Relaxed structures from a DFT study of interstitial H near the interface of HfO2/SiO2 on Si(110)

They can include metastable forms and reference structures, such as a clean host or a free molecule. Learned potentials proposed many of the starting structures, and made any amorphous part.

A periodic cell (H5Hf34O130Si122, charge -1), relaxed in r2SCAN:
291
Lattice="10.8885 0 0 0 11.549 0 -0.6497 0.8591 35.8661" pbc="T T T"
Si 2.404 5.847 0.16
Si 6.71 7.962 0.24
Si 2.544 9.857 0.244
Si 6.755 3.949 0.323
Si 8.019 5.986 0.255
Si 1.181 7.902 0.312
Si 7.907 10.022 0.322
Si 2.586 2.124 0.449
Si 1.226 0.219 0.544
Si 6.497 0.36 0.503
Si 8.098 2.037 0.494
Si 1.108 3.932 0.51
Si 3.926 5.953 2.068
Si 5.306 7.898 2.166
Si 3.887 9.79 2.212
Si 5.355 4.058 2.252
Si 9.332 5.966 2.252
Si 10.722 7.902 2.272
Si 9.327 9.84 2.253
Si 5.184 0.195 2.382
Si 10.762 0.16 2.434
Si 9.432 2.088 2.392
Si 3.933 2.169 2.354
Si 10.694 4.043 2.417
Si 2.592 5.974 4.103
Si 6.617 7.882 4.146
Si 6.64 0.174 4.228
Si 2.545 2.147 4.25
Si 7.987 2.108 4.238
Si 6.659 4.06 4.211
Si 8.008 5.984 4.194
Si 1.187 7.878 4.199
Si 2.564 9.781 4.185
Si 7.996 9.796 4.199
Si 1.247 0.175 4.288
Si 1.205 4.076 4.279
Si 5.275 0.183 6.134
Si 10.727 0.184 6.149
Si 3.933 2.125 6.145
Si 5.287 4.053 6.124
Si 3.915 5.97 6.087
Si 9.361 5.976 6.126
Si 5.281 7.882 6.083
Si 10.744 7.881 6.146
Si 3.928 9.8 6.116
Si 9.366 9.802 6.133
Si 9.368 2.119 6.157
Si 10.727 4.057 6.196
Si 7.987 5.976 8.03
Si 6.619 7.884 8.011
Si 1.224 11.732 8.03
Si 2.571 2.124 8.065
Si 7.997 2.108 8.08
Si 1.215 4.05 8.115
Si 6.642 4.037 8.051
Si 2.595 5.956 8.072
Si 1.229 7.885 8.065
Si 2.582 9.807 8.061
Si 7.986 9.799 8.056
Si 6.628 11.735 8.051
Si 9.416 5.99 9.894
Si 5.263 7.866 9.935
Si 10.697 11.728 9.875
Si 3.897 2.133 10.014
Si 9.383 2.115 9.995
Si 5.313 4.027 9.998
Si -0.174 4.06 10.022
Si -0.127 7.903 9.986
Si 3.922 9.801 10.021
Si 9.362 9.806 9.975
Si 5.263 11.74 9.969
Si 3.917 5.929 10.056
Si 1.149 11.672 11.746
Si 2.383 2.109 11.848
Si 6.861 4.002 11.805
Si 8.1 5.979 11.802
Si 6.706 7.859 11.779
Si 6.662 11.77 11.845
Si 1.281 7.784 11.881
Si 8.025 9.816 11.933
Si 8.121 2.042 11.975
Si 2.509 5.804 11.974
Si 2.519 9.781 11.952
H 10.575 2.578 12.221
Si 0.82 3.805 12.159
Si 5.38 4.097 13.535
Si 5.149 0.416 13.602
Si 3.843 2.335 13.597
Si 5.375 7.979 13.68
Si 4.093 9.901 13.729
Si -0.123 11.711 13.677
Si 4.048 5.992 13.765
Si 9.278 5.989 13.824
Si -0.075 7.775 13.775
Si 9.497 9.689 13.827
Si 9.241 1.911 14.099
Si 10.471 4.001 14.207
O 1.233 11.838 14.679
H 5.881 0.648 14.85
H 8.247 6.24 14.875
O 6.346 8.333 14.97
O 3.289 2.768 15.135
O 5.632 3.955 15.216
O 0.822 7.826 15.2
O 3.494 5.471 15.28
O 8.758 9.338 15.281
O 8.263 1.453 15.407
O 3.833 9.712 15.368
O 0.275 4.253 15.721
Si 4.096 4.035 15.831
Si 7.28 9.222 15.927
O 6.844 10.774 16.151
Si 1.238 11.543 16.25
O 0.404 10.168 16.445
Si 7.62 0.582 16.621
Si 0.908 8.634 16.581
Si 3.432 9.918 16.892
O 0.498 1.178 17.01
O 2.681 11.358 16.951
Si -0.116 4.519 17.241
O 2.405 8.689 17.208
O 4.032 3.936 17.435
O 9.423 5.413 17.391
O 7.206 8.476 17.355
O 6.538 1.42 17.53
O -0.052 8.013 17.705
O 8.787 11.657 17.66
O 10.415 3.189 18.091
O 1.082 5.261 18.053
O 4.524 9.926 18.098
Si 0.474 1.937 18.407
Si 8.649 5.77 18.736
O 7.057 5.884 18.666
O 1.935 2.322 19.019
Si 6.516 1.809 19.106
O 8.981 7.344 19.203
Hf 6.852 7.946 19.175
Hf 3.645 3.724 19.338
Si 10.484 8.012 19.256
O 7.313 3.171 19.356
Hf 9.125 11.145 19.501
Si 4.218 9.488 19.647
O -0.102 1.015 19.652
O 5.003 2.068 19.747
Si 1.263 5.566 19.651
O 4.77 7.911 19.667
O 2.851 5.605 19.889
O 7.71 9.632 19.891
O 7.257 0.623 19.983
O 0.589 7.003 20.033
O 10.38 9.454 19.989
O 9.003 4.997 20.117
O 2.722 9.801 20.125
O 0.593 4.385 20.525
O 5.023 4.774 20.504
Hf 6.999 4.557 20.734
O 5.217 10.133 20.746
O 6.689 6.722 21.026
Hf 1.611 1.48 21.073
O 2.995 2.97 21.145
Hf 4.474 6.634 21.4
O 9.031 11.302 21.549
Hf 6.905 10.768 21.599
O 3.176 12.038 21.781
Hf 10.093 4.677 21.948
Hf 4.59 2.112 21.969
O 3.081 7.969 22.022
O 0.723 11.211 22
O 6.39 3.063 22.068
O 9.538 7.447 22.109
Hf 2.483 10.005 22.132
Hf 9.985 9.437 22.238
O 8.066 5.028 22.552
O 7.788 9.218 22.607
O 5.656 12.015 22.628
O 9.445 2.882 22.695
O 1.013 2.173 22.833
O 3.395 5.581 22.806
Hf 7.719 7.132 22.818
O 0.513 5.562 23.026
O 0.941 8.791 22.95
O 5.594 7.409 23.111
Hf 10.136 0.884 23.228
Hf 1.782 6.994 23.46
O 3.756 2.891 23.728
Hf 7.579 2.92 23.752
O 3.78 10.031 23.754
O 8.233 0.983 23.902
O 9.792 10.498 23.901
O 5.975 4.69 24.452
Hf 4.009 4.83 24.532
Hf 4.869 8.503 24.618
O 6.279 10.137 24.632
Hf 4.965 11.689 24.573
Hf 1.902 2.299 24.741
O 6.048 1.884 24.799
O 8.328 6.74 24.762
O 3.322 7.139 24.847
O 0.183 1.152 25.013
O 3.122 0.773 25.259
O 2.072 4.28 25.272
O 0.679 6.824 25.375
Hf 8.271 10.555 25.402
O 7.957 3.529 25.653
Hf 7.145 5.458 26.016
O 5.861 7.095 26.003
O 9.706 9.23 26.008
Hf 9.789 7.351 26.127
O 8.866 12.041 26.491
O 3.886 5.42 26.647
O 4.5 9.247 26.604
O 5.261 11.816 26.638
Hf 6.445 2.352 26.74
Hf 1.743 5.681 26.802
O 1.593 2.055 26.888
Hf -0.112 12.075 27.048
O 7.365 9.842 27.069
O 4.395 2.575 27.178
O 8.57 6.149 27.338
Hf 3.251 0.802 27.412
O 6.228 4.283 27.408
O 1.735 10.845 27.376
Hf 4.453 7.347 27.459
O 0.135 4.674 27.565
O 2.439 7.551 27.61
Hf 5.723 10.212 27.921
O -0.136 7.424 27.994
Hf 1.114 9.047 28.261
Hf 4.39 4.186 28.415
O 6.801 1.652 28.524
O -0.437 1.76 28.488
O 2.45 4.564 28.477
O -0.513 10.455 28.461
Hf 1.032 3.048 28.703
O 5.354 8.506 28.939
Hf 9.766 5.68 28.98
O 4.893 6.064 29.026
O 4.292 11.446 29.019
O 2.63 1.842 29.265
O 8.024 11.299 29.646
O 8.247 4.631 29.732
Si 9.488 10.633 29.816
Si 7.301 1.165 29.968
O 0.186 4.345 30.129
O 1.729 8.979 30.071
O 4.69 3.298 30.299
O 9.171 9.16 30.295
Hf 4.101 1.148 30.597
O 8.338 2.197 30.624
Hf 5.349 7.215 30.636
O 9.745 6.743 30.651
O 6.027 0.915 30.924
O -0.487 11.461 30.855
O 7.218 7.518 31.047
Si 8.168 3.746 31.075
Si 8.777 7.899 31.201
O 3.985 8.404 31.367
Si 2.389 8.481 31.483
O 0.418 2.301 31.609
Si 0.05 3.888 31.698
Si 5.185 4.041 31.708
O 4.815 5.588 31.707
O 6.783 3.901 31.884
O 1.8 7.022 31.87
Si -0.233 0.883 32.106
O 9.389 4.079 32.112
O 3.282 11.754 32.106
O 1.109 4.645 32.651
O 8.999 8.358 32.736
O 1.979 9.49 32.665
O 4.413 3.076 32.786
O 9.272 1.103 32.905
Si 2.27 11.011 33.13
O 0.85 11.772 33.087
Si 1.291 6.191 33.153
O -0.182 6.628 33.621
Si 9.585 7.684 34.064
Si 4.349 3.037 34.423
O 2.276 6.413 34.44
Si 8.961 1.146 34.485
O 2.747 10.938 34.685
O 8.423 6.882 34.85
O 8.134 2.485 34.889
O 2.804 3.047 34.895
O 5.113 4.391 34.913
H 5.159 8.796 34.913
O 8.188 11.319 34.88
O 5.035 1.67 34.971
O -0.624 8.832 34.979
O -0.504 1.262 35.2
H -0.477 4.619 35.227

A periodic cell (H5Hf34O130Si122, charge +1), relaxed in HSE06:
291
Lattice="10.8885 0 0 0 11.549 0 -0.6497 0.8591 35.8661" pbc="T T T"
Si 2.39 5.862 0.18
Si 8.012 6.008 0.286
Si 1.169 7.916 0.327
Si 6.704 7.983 0.259
Si 2.539 9.868 0.253
Si 7.893 10.046 0.332
Si 6.758 3.97 0.358
Si 6.493 0.389 0.526
Si 2.579 2.146 0.469
Si 8.101 2.056 0.522
Si 1.1 3.95 0.542
Si 1.231 0.231 0.569
Si 3.918 5.974 2.084
Si 5.295 7.919 2.176
Si 3.879 9.811 2.228
Si 5.343 4.079 2.275
Si 9.332 5.993 2.276
Si 10.715 7.93 2.289
Si 9.326 9.868 2.258
Si 5.169 0.218 2.399
Si 9.434 2.109 2.423
Si 3.922 2.191 2.377
Si 10.686 4.069 2.445
Si 10.764 0.182 2.462
Si 2.584 6.001 4.111
Si 6.609 7.909 4.146
Si 6.632 0.199 4.232
Si 6.654 4.087 4.222
Si 7.996 6.012 4.202
Si 1.183 7.907 4.212
Si 2.56 9.81 4.204
Si 7.984 9.824 4.189
Si 1.242 0.201 4.319
Si 7.974 2.132 4.254
Si 2.533 2.174 4.265
Si 1.199 4.105 4.3
Si 5.272 0.217 6.135
Si 3.931 2.155 6.146
Si 5.282 4.08 6.128
Si 3.909 5.996 6.087
Si 9.347 6.008 6.128
Si 5.271 7.91 6.076
Si 10.727 7.912 6.147
Si 3.929 9.832 6.13
Si 9.351 9.83 6.115
Si 10.71 0.212 6.172
Si 9.355 2.146 6.172
Si 10.705 4.086 6.202
Si 1.219 0.219 8.044
Si 2.559 5.983 8.048
Si 7.98 6.007 8.031
Si 6.601 7.912 8.001
Si 7.966 9.833 8.023
Si 6.623 0.227 8.05
Si 7.998 2.149 8.105
Si 2.562 2.155 8.054
Si 1.199 4.067 8.109
Si 6.631 4.072 8.056
Si 1.22 7.925 8.058
Si 2.569 9.845 8.066
Si 9.429 6.015 9.876
Si 5.205 7.905 9.895
Si 9.37 9.849 9.91
Si -0.168 11.756 9.912
Si 5.226 11.783 9.94
Si 9.411 2.145 10.015
Si 3.866 2.169 10.007
Si -0.152 4.094 10.043
Si 5.281 4.061 9.984
Si 3.884 5.956 10.013
Si -0.134 7.941 9.974
Si 3.883 9.852 10.039
Si 6.691 7.863 11.673
Si 7.913 9.861 11.736
Si 6.831 4.065 11.768
Si 8.098 6.019 11.751
Si 1.136 11.74 11.828
Si 6.6 11.825 11.816
Si 8.052 2.095 11.937
Si 2.365 2.197 11.856
Si 1.244 7.895 11.9
Si 2.57 5.976 12.011
Si 2.549 9.85 12.035
Si 1.033 4.106 12.095
H 8.782 9.807 13.001
Si 5.39 4.126 13.523
Si 5.142 0.478 13.621
Si 3.831 2.393 13.6
Si 5.523 8.023 13.636
Si -0.15 0.37 13.767
Si 9.238 6.035 13.78
Si 4.134 6.053 13.819
Si 4.213 9.905 13.766
Si 0.012 7.696 13.868
Si 9.1 1.994 14.079
Si 10.423 4.037 14.066
Si 10.1 9.768 14.564
H 5.926 0.782 14.818
O 6.673 8.407 14.758
O 1.079 0.732 14.862
H 8.274 6.207 14.898
O 3.303 2.851 15.121
O 5.668 3.967 15.185
O 0.992 7.459 15.236
O 3.591 5.537 15.317
O 8.216 1.557 15.419
O 4.138 9.545 15.402
O 0.262 4.269 15.543
O 8.943 9.385 15.627
O 0.642 9.943 15.841
Si 4.153 4.07 15.852
Si 7.343 9.263 15.948
O 6.899 10.823 16.028
Si 1.305 11.471 16.208
Si 1.099 8.436 16.5
Si 7.598 0.625 16.629
O 2.817 11.281 16.658
Si 3.592 9.874 16.861
Si -0.106 4.38 17.102
O 2.53 8.67 17.16
O 9.393 5.19 17.345
O 7.031 8.498 17.31
O 4.081 3.923 17.433
O 0.521 0.478 17.458
O 6.491 1.405 17.535
O 0.038 8.188 17.646
O 8.752 11.686 17.649
O -0.315 2.902 17.704
O 1.028 5.165 17.942
O 4.546 9.991 18.145
Si 0.503 1.752 18.453
O 7.065 5.875 18.6
Si 8.651 5.712 18.662
O 1.958 2.192 19.002
O 9.017 7.317 18.992
Si 6.511 1.791 19.123
Hf 6.853 7.913 19.167
Si 10.494 8.011 19.185
O 7.323 3.147 19.34
Hf 3.667 3.701 19.35
Si 1.215 5.478 19.546
Hf 9.099 11.137 19.509
O 4.782 7.923 19.653
Si 4.239 9.498 19.687
O -0.201 1.117 19.788
O 5.014 2.054 19.767
O 2.794 5.521 19.78
O 0.571 6.939 19.889
O 7.713 9.604 19.857
O 7.249 0.594 19.978
O 10.367 9.427 19.951
O 8.99 5.002 20.073
O 2.742 9.816 20.138
O 0.532 4.305 20.411
O 5.019 4.804 20.472
Hf 6.992 4.547 20.712
O 5.234 10.114 20.789
O 6.717 6.722 20.987
Hf 1.604 1.469 21.113
O 2.999 2.952 21.128
Hf 4.509 6.657 21.44
O 9.024 11.262 21.535
Hf 6.915 10.757 21.64
O 3.171 12.037 21.839
Hf 10.094 4.63 21.906
Hf 4.583 2.107 22.007
O 3.1 7.969 22.013
O 0.725 11.198 22.001
O 6.379 3.077 22.059
O 9.552 7.447 22.067
Hf 9.999 9.428 22.234
Hf 2.494 9.999 22.159
O 8.084 5.024 22.495
O 7.803 9.194 22.596
O 5.663 12.016 22.639
O 9.436 2.871 22.705
O 1.005 2.179 22.846
O 3.416 5.576 22.781
Hf 7.754 7.112 22.802
O 0.535 5.541 22.926
O 0.956 8.772 22.936
O 5.624 7.392 23.09
Hf 10.136 0.876 23.257
Hf 1.786 6.965 23.442
O 3.753 2.901 23.729
Hf 7.565 2.893 23.756
O 3.787 10.007 23.773
O 8.225 0.964 23.878
O 9.797 10.484 23.894
O 5.981 4.679 24.45
Hf 4.017 4.852 24.541
Hf 4.896 8.482 24.629
O 6.291 10.118 24.616
Hf 4.965 11.668 24.59
O 8.344 6.704 24.739
O 6.047 1.864 24.808
Hf 1.912 2.303 24.758
O 3.349 7.1 24.813
O 0.199 1.15 25.018
O 3.132 0.778 25.263
O 2.092 4.287 25.271
O 0.697 6.786 25.336
Hf 8.28 10.52 25.422
O 7.949 3.509 25.645
Hf 7.153 5.435 26.015
O 5.868 7.076 25.995
O 9.689 9.18 25.993
Hf 9.809 7.308 26.11
O 8.906 12.008 26.472
O 4.519 9.224 26.59
O 5.252 11.799 26.641
O 3.896 5.416 26.658
Hf 6.44 2.339 26.753
Hf 1.752 5.68 26.817
O 1.604 2.052 26.893
O 7.36 9.85 27.084
Hf -0.092 12.071 27.061
O 4.411 2.561 27.214
O 8.591 6.128 27.32
Hf 3.252 0.8 27.423
O 6.234 4.27 27.409
O 1.74 10.835 27.381
Hf 4.464 7.335 27.466
O 0.148 4.668 27.576
O 2.454 7.548 27.599
Hf 5.715 10.207 27.927
O -0.102 7.397 27.965
Hf 1.123 9.039 28.274
Hf 4.403 4.188 28.433
O 6.838 1.614 28.513
O -0.419 1.762 28.488
O 2.463 4.557 28.477
O -0.489 10.456 28.489
Hf 1.041 3.05 28.712
O 5.335 8.506 28.942
Hf 9.771 5.672 28.984
O 4.908 6.065 29.035
O 4.29 11.436 29.019
O 2.637 1.833 29.269
O 8.257 4.622 29.733
O 8.06 11.292 29.687
Si 9.53 10.651 29.854
Si 7.32 1.153 29.973
O 0.196 4.349 30.139
O 1.75 8.958 30.075
O 4.684 3.297 30.326
O 9.253 9.183 30.366
Hf 4.108 1.141 30.597
O 8.336 2.197 30.637
O 9.728 6.749 30.64
Hf 5.359 7.229 30.644
O 6.032 0.907 30.906
O -0.449 11.498 30.879
O 7.223 7.579 31.027
Si 8.173 3.746 31.077
Si 8.785 7.912 31.212
O 3.992 8.4 31.391
Si 2.399 8.494 31.5
O 0.433 2.327 31.646
Si 0.053 3.908 31.71
Si 5.195 4.052 31.721
O 4.84 5.599 31.71
O 6.791 3.906 31.885
O 1.793 7.053 31.919
Si -0.211 0.91 32.137
O 9.391 4.089 32.112
O 3.3 11.785 32.136
O 1.1 4.671 32.67
O 1.992 9.526 32.66
O 4.427 3.119 32.827
O 8.983 8.322 32.764
O 9.293 1.122 32.939
Si 2.284 11.035 33.143
O 0.87 11.805 33.124
Si 1.289 6.206 33.185
O -0.175 6.632 33.687
Si 9.577 7.681 34.095
Si 8.958 1.158 34.508
Si 4.353 3.075 34.452
O 2.273 6.42 34.479
O 2.745 10.936 34.708
O 8.145 2.5 34.933
O 2.812 3.083 34.937
O 8.42 6.889 34.898
H 5.154 8.813 34.934
O 8.16 11.343 34.892
O 5.032 1.708 35.01
O 5.113 4.422 34.962
O 10.247 8.837 35.011
O -0.525 1.245 35.258
H -0.499 4.634 35.276

A periodic cell (H5Hf34O130Si122, charge +1), relaxed in HSE06:
291
Lattice="10.8885 0 0 0 11.549 0 -0.6497 0.8591 35.8661" pbc="T T T"
Si 2.394 5.854 0.178
Si 2.545 9.86 0.249
Si 8.017 5.999 0.285
Si 1.174 7.909 0.326
Si 6.709 7.973 0.263
Si 7.896 10.037 0.338
Si 6.763 3.961 0.357
Si 6.497 0.381 0.526
Si 8.105 2.047 0.52
Si 2.584 2.136 0.468
Si 1.106 3.941 0.542
Si 1.234 0.223 0.563
Si 3.923 5.963 2.082
Si 5.301 7.907 2.181
Si 3.886 9.799 2.223
Si 5.349 4.068 2.274
Si 9.336 5.981 2.275
Si 10.718 7.918 2.287
Si 9.326 9.855 2.267
Si 5.176 0.206 2.402
Si 9.438 2.097 2.421
Si 3.93 2.179 2.375
Si 10.691 4.057 2.446
Si 10.765 0.169 2.453
Si 2.588 5.988 4.107
Si 6.637 0.185 4.238
Si 6.658 4.073 4.221
Si 8.002 5.997 4.203
Si 1.188 7.894 4.205
Si 6.613 7.894 4.155
Si 2.566 9.795 4.194
Si 7.988 9.808 4.205
Si 1.247 0.185 4.303
Si 7.979 2.119 4.253
Si 2.537 2.159 4.259
Si 1.205 4.09 4.301
Si 5.274 0.2 6.141
Si 3.931 2.137 6.142
Si 5.28 4.064 6.123
Si 3.911 5.981 6.083
Si 9.359 5.992 6.124
Si 5.275 7.894 6.087
Si 10.737 7.896 6.141
Si 3.931 9.815 6.121
Si 9.356 9.811 6.134
Si 10.714 0.194 6.151
Si 9.363 2.13 6.168
Si 10.715 4.068 6.206
Si 1.217 0.194 8.019
Si 6.641 4.059 8.04
Si 2.569 5.963 8.048
Si 7.986 5.991 8.021
Si 6.606 7.893 8.016
Si 6.629 0.204 8.057
Si 2.566 2.132 8.053
Si 7.993 2.132 8.092
Si 1.203 4.05 8.121
Si 1.225 7.905 8.051
Si 2.576 9.826 8.057
Si 7.972 9.811 8.053
Si 9.408 5.998 9.882
Si 5.225 7.882 9.924
Si 10.685 11.737 9.86
Si 9.397 2.131 10.001
Si 3.911 2.154 9.98
Si 5.314 4.041 9.976
Si -0.169 4.076 10.047
Si 3.902 5.927 10.007
Si -0.143 7.916 9.957
Si 3.901 9.829 10.021
Si 9.351 9.813 9.966
Si 5.263 11.754 9.967
Si 1.205 11.761 11.677
Si 2.413 2.216 11.809
Si 6.836 4.026 11.788
Si 8.071 5.995 11.76
Si 6.656 7.852 11.76
Si 1.248 7.868 11.856
Si 7.96 9.812 11.881
Si 6.638 11.785 11.861
Si 8.089 2.062 11.959
Si 2.544 5.936 11.968
Si 2.533 9.839 11.978
Si 1.016 4.076 12.098
Si 5.371 4.111 13.525
Si 5.139 0.446 13.621
Si 0.069 0.568 13.633
Si 3.838 2.36 13.593
Si 5.349 7.991 13.667
Si 4.05 5.999 13.789
Si 9.245 5.969 13.767
Si -0.033 7.669 13.776
Si 9.308 9.373 13.787
Si 4.099 9.926 13.756
H 10.193 10.715 13.933
Si 9.153 1.971 14.11
Si 10.436 4.009 14.131
O 1.314 0.592 14.692
H 5.86 0.715 14.866
H 8.286 6.208 14.879
O 6.306 8.298 14.961
O 3.291 2.804 15.11
O 5.632 3.974 15.188
O 0.819 7.698 15.196
O 3.502 5.483 15.281
O 8.692 9.203 15.272
O 8.259 1.435 15.39
O 3.849 9.695 15.374
O 0.237 4.243 15.624
Si 4.109 4.045 15.845
Si 7.206 9.187 15.956
O 0.543 10.149 16.052
O 6.859 10.768 16.061
Si 1.29 11.573 16.207
Si 0.919 8.639 16.503
Si 7.62 0.548 16.632
Si 3.434 9.907 16.903
O 2.714 11.362 16.91
O 0.451 1.019 17.094
Si -0.132 4.505 17.172
O 2.384 8.691 17.177
O 9.398 5.379 17.338
O 4.045 3.919 17.425
O 7.119 8.483 17.371
O 6.543 1.389 17.518
O -0.124 8.222 17.632
O 8.784 11.595 17.627
O 1.055 5.274 17.948
O 10.437 3.147 17.971
O 4.506 9.914 18.104
Si 0.465 1.913 18.42
O 7.055 5.896 18.632
Si 8.643 5.762 18.697
O 1.925 2.295 19.001
Si 6.513 1.798 19.105
O 8.996 7.339 19.128
Hf 6.849 7.931 19.224
Si 10.472 8.056 19.196
O 7.302 3.165 19.319
Hf 3.652 3.719 19.353
Hf 9.108 11.144 19.515
Si 1.253 5.578 19.554
O -0.145 1.05 19.676
O 5.007 2.056 19.736
O 4.773 7.913 19.677
Si 4.228 9.487 19.67
O 2.834 5.577 19.794
O 0.621 7.043 19.882
O 7.722 9.624 19.889
O 7.261 0.614 19.968
O 10.37 9.466 19.978
O 8.988 4.989 20.072
O 2.741 9.815 20.142
O 0.561 4.428 20.437
O 5.016 4.786 20.498
Hf 6.994 4.546 20.714
O 5.251 10.129 20.734
O 6.705 6.718 21.011
Hf 1.614 1.449 21.082
O 2.998 2.946 21.121
Hf 4.491 6.646 21.438
O 9.026 11.289 21.544
Hf 6.918 10.764 21.628
O 3.177 12.031 21.812
Hf 10.098 4.668 21.915
Hf 4.59 2.108 21.99
O 3.092 7.97 22.027
O 0.723 11.199 21.99
O 6.392 3.062 22.052
O 9.549 7.444 22.089
Hf 9.995 9.433 22.242
Hf 2.488 9.996 22.16
O 8.079 5.029 22.506
O 7.8 9.201 22.599
O 5.658 12.013 22.63
O 9.45 2.89 22.694
O 1.016 2.163 22.819
O 3.401 5.577 22.793
Hf 7.745 7.115 22.82
O 0.524 5.55 22.978
O 0.95 8.78 22.95
O 5.615 7.395 23.101
Hf 10.137 0.888 23.246
Hf 1.783 6.974 23.462
O 3.76 2.898 23.717
Hf 7.576 2.91 23.753
O 3.788 10.014 23.769
O 8.232 0.986 23.879
O 9.796 10.498 23.896
O 5.985 4.683 24.451
Hf 4.02 4.847 24.54
Hf 4.89 8.488 24.63
O 6.288 10.124 24.623
Hf 4.968 11.677 24.584
Hf 1.913 2.303 24.742
O 6.053 1.87 24.806
O 8.344 6.704 24.752
O 3.346 7.104 24.83
O 0.2 1.162 25.01
O 3.132 0.782 25.256
O 2.098 4.282 25.27
O 0.7 6.799 25.36
Hf 8.279 10.527 25.421
O 7.954 3.515 25.649
Hf 7.153 5.438 26.023
O 5.871 7.081 26
O 9.684 9.184 25.989
Hf 9.807 7.313 26.122
O 8.907 12.015 26.47
O 4.513 9.225 26.595
O 5.249 11.801 26.637
O 3.903 5.411 26.658
Hf 6.448 2.338 26.751
Hf 1.761 5.677 26.814
O 1.607 2.055 26.886
O 7.362 9.858 27.087
Hf -0.089 12.075 27.054
O 4.416 2.561 27.212
O 8.59 6.129 27.331
Hf 3.253 0.803 27.416
O 6.24 4.267 27.415
O 1.741 10.837 27.376
Hf 4.465 7.335 27.466
O 0.152 4.677 27.579
O 2.453 7.543 27.608
Hf 5.713 10.208 27.924
O -0.115 7.414 27.982
Hf 1.126 9.041 28.275
Hf 4.407 4.186 28.432
O 6.839 1.606 28.511
O -0.416 1.762 28.484
O 2.467 4.556 28.478
O -0.486 10.459 28.486
Hf 1.044 3.051 28.705
O 5.339 8.506 28.942
Hf 9.775 5.675 28.989
O 4.912 6.063 29.035
O 4.288 11.436 29.016
O 2.639 1.835 29.267
O 8.261 4.625 29.739
O 8.065 11.29 29.693
Si 9.535 10.65 29.852
Si 7.322 1.15 29.972
O 0.198 4.341 30.142
O 1.755 8.961 30.078
O 4.688 3.294 30.327
O 9.262 9.182 30.367
Hf 4.109 1.139 30.592
O 8.337 2.196 30.636
Hf 5.366 7.228 30.641
O 9.734 6.746 30.652
O 6.032 0.904 30.904
O -0.441 11.496 30.876
O 7.228 7.58 31.028
Si 8.176 3.744 31.079
Si 8.791 7.912 31.213
O 3.997 8.395 31.392
Si 2.405 8.491 31.499
O 0.436 2.321 31.659
Si 0.055 3.901 31.712
Si 5.2 4.05 31.721
O 4.846 5.597 31.71
O 6.794 3.901 31.89
O 1.798 7.049 31.918
Si -0.208 0.902 32.138
O 9.393 4.083 32.117
O 3.3 11.784 32.133
O 1.103 4.667 32.671
O 2 9.519 32.664
O 4.431 3.116 32.827
O 8.986 8.322 32.767
O 9.293 1.106 32.938
Si 2.288 11.03 33.141
O 0.871 11.793 33.127
Si 1.293 6.202 33.183
O -0.169 6.63 33.691
Si 9.581 7.678 34.094
Si 8.962 1.149 34.507
Si 4.356 3.069 34.451
O 2.277 6.413 34.478
O 2.752 10.932 34.706
O 8.146 2.489 34.931
O 2.815 3.076 34.937
O 8.425 6.883 34.898
H 5.155 8.803 34.941
O 8.172 11.333 34.904
O 5.034 1.702 35.014
O 5.115 4.415 34.965
O 10.248 8.832 35.015
O -0.518 1.248 35.251
H -0.495 4.624 35.278
